DFT results

When Ti<sub>4</sub>Co<sub>3</sub> (space group R-3) is calculated with r²SCAN, the shear modulus is 69 GPa and the Young's modulus is 180 GPa.
We ran r²SCAN on NdCoSi<sub>3</sub> (space group I4mm) and found that its density is 5.88 g/cm³, its energy above competing phases is -2 meV/atom and its states at Fermi level is 0.34 per eV per atom.
We ran r²SCAN on the scheelite-type LiBiF<sub>4</sub> (123) surface and found that its surface energy is 0.46 J/m².
When PtAu<sub>3</sub>Ga<sub>2</sub> (space group Cmc2<sub>1</sub>) is calculated with r²SCAN, the formation energy is -0.26 eV per atom.
We ran HSE on LiInSi<sub>2</sub>O<sub>6</sub> clinopyroxene and found that its calculated band gap is 5.68 eV.
We ran AMSET (on HSE06's bands) on YBiSe<sub>3</sub> (space group R3m) and found that its mobility of electrons in the photodiode is 30.2 cm²/(V s) and its mobility of holes in the photodiode is 24.3 cm²/(V s).
When BaGa<sub>2</sub>As<sub>2</sub> (space group P2<sub>1</sub>/c) is calculated with r²SCAN+rVV10, the formation energy is -0.81 eV per atom.
We ran r²SCAN on In2TeO6 (space group P42/mnm) and found that its formation energy is -1.56 eV per atom.
We ran r²SCAN on Ga6Se7 (space group P21/m) and found that its density is 5.13 g/cm³, its energy above competing phases is 185 meV/atom and its cohesive energy is 3.18 eV/atom.
When Sr<sub>2</sub>TeCl<sub>2</sub> (space group P-3m1) is calculated with r²SCAN+rVV10, the lattice thermal conductivity in its best direction at 300 K by the Boltzmann equation in r2SCAN is 3.12 W/(m K).
When HfNi<sub>5</sub> (space group F-43m) is calculated with r²SCAN, the shear modulus is 101 GPa and the Young's modulus is 260 GPa.
When KAg<sub>3</sub>Al<sub>2</sub> (space group Cmcm) is calculated with r²SCAN, the density is 5.16 g/cm³, the energy above competing phases is -27 meV/atom, the cohesive energy is 2.88 eV/atom and the states at Fermi level is 0.24 per eV per atom.
When Gd3AlS6 (space group Cmc21) is calculated with r²SCAN, the largest longitudinal piezoelectric strain coefficient is 1.2 pC/N, the largest longitudinal piezoelectric stress coefficient is 0.08 C/m², the largest transverse coefficient e31,f of a clamped film is 0.20 C/m², the hydrostatic piezoelectric coefficient is 1.4 pC/N, the least principal strain coefficient in a field along the polar axis is -0.95 pC/N and the largest piezoelectric shear coefficient is 2.8 pC/N.
We ran HSE on CaAu<sub>2</sub>S<sub>2</sub> (space group I4<sub>1</sub>/amd) (remark: with a line 78% as strong at 116 cm⁻¹) and found that its frequency of the strongest Raman line in HSE06 is 355 cm⁻¹.
We ran r²SCAN on the Ba<sub>3</sub>Sc<sub>2</sub>O<sub>6</sub> (001) surface (space group I4/mmm) and found that its ionization potential is 4.01 eV.
When Zn(C<sub>2</sub>H<sub>5</sub>N<sub>5</sub>)(CO<sub>3</sub>) (space group Pna2<sub>1</sub>) is calculated with r²SCAN, static, by perturbation theory, the powder-averaged static d is 0.612 pm/V and the largest static d for like polarisations is 0.91 pm/V.
We ran Meep, on r²SCAN on hcp V (space group P63/mmc) and found that its wire-grid extinction ratio at 193 nm is 8.1 dB and its wire-grid transmittance at 193 nm is 27 %.
When aluminum monoxycarbide (space group Pna2<sub>1</sub>) is calculated with an optimally tuned hybrid (PBE-based), the calculated excess of the least direct gap over the band gap, by the optimally tuned hybrid is 0.50 eV, the tuned share of exact exchange at short range is 26.8 % and the spread of the Wannier function that it's tuned on is 3.27 Å².
We ran HSE on Na3NiO3 (space group P-1) (temperature: 300) and found that its share of the heat-carrying phonons' scattering that is by four-phonon collisions at 300 K by the Boltzmann equation in HSE06 is 12.8 % and its free path beyond which half of the heat is carried at 300 K by the Boltzmann equation in HSE06 is 12.9 nm.
When AuScO2 (space group P63/mmc) is calculated with HSE, the calculated band gap is 3.01 eV.
We ran Boltzmann equation in r²SCAN+U on CdNi2F6 (space group P-31m) (remark: without scattering by spins) and found that its ratio of the best direction's lattice thermal conductivity to the worst's at 300 K by the Boltzmann equation in r2SCAN+U is 1.27, its lattice thermal conductivity in its worst direction at 300 K by the Boltzmann equation in r2SCAN+U is 5.56 W/(m K) and its mean lattice thermal conductivity at 300 K by the Boltzmann equation in r2SCAN+U is 6.58 W/(m K).
When Sr4Cd3Si5 (space group P-6m2) is calculated with r²SCAN, the calculated band gap is 0.00 eV.
We ran r²SCAN+rVV10 on La<sub>5</sub>In<sub>2</sub> (space group Ibam) and found that its volume is 33.0 Å³ per atom.
We ran r²SCAN on Nb<sub>3</sub>C (space group C222<sub>1</sub>) (spin polarisation off) and found that its calculated band gap is 0.00 eV.
When the (121) surface of KBrO4 (space group I41/a) is calculated with r²SCAN, the surface energy is 0.40 J/m².
When zinc orthostannate (space group R-3) is calculated with r²SCAN, the formation energy is -1.61 eV per atom.
We ran r²SCAN on the NaCl-type mercury polonide (311) surface and found that its work function is 4.65 eV.
We ran r²SCAN on MnCo<sub>3</sub>Ga<sub>4</sub> (space group P4/mmm) and found that its largest atomic moment is 3.19 μB, its magnetisation is 0.26 T, its size of the spin polarisation at Fermi level is 18 % and its lead of parallel spins over the best other order is 11 meV per magnetic atom.
We ran Meep, on r²SCAN on Sc<sub>3</sub>RhZn<sub>2</sub> (space group P-3m1) and found that its wire-grid extinction ratio at 193 nm is 15.9 dB and its wire-grid transmittance at 193 nm is 29 %.
When Ca<sub>4</sub>LaTe<sub>5</sub> (space group I4/m) is calculated with r²SCAN, the contrast of the reflectance between polarisations at 633 nm is 1 points, the mean ε2 of the transitions between bands from 800 to 2500 nm is 1.4, the mean absorption of a small sphere in water from 700 to 1350 nm is 6.2 μm² per μm³ and the mean absorption of a small sphere in water from 400 to 700 nm is 1.8 μm² per μm³.
We ran HSE on Cd<sub>2</sub>SnSiP<sub>4</sub> (space group I-4) (carriers: electrons) and found that its electron mass in HSE06, in the lightest direction is 0.14 mₑ, its electron mass in HSE06, in the heaviest direction is 0.21 mₑ, its assured density-of-states mass of the electrons in HSE06 is 0.15 mₑ, its complexity factor of the electrons in HSE06 is 0.9, its assured complexity factor of the electrons in HSE06 is 0.9 and its least vertical distance from the electrons' band to the next, near its edge, in HSE06 is 0.22 eV.
We ran r²SCAN on Mn<sub>6</sub>Rh<sub>6</sub>Ga<sub>3</sub>Ge (space group R-3m) and found that its calculated band gap is 0.00 eV.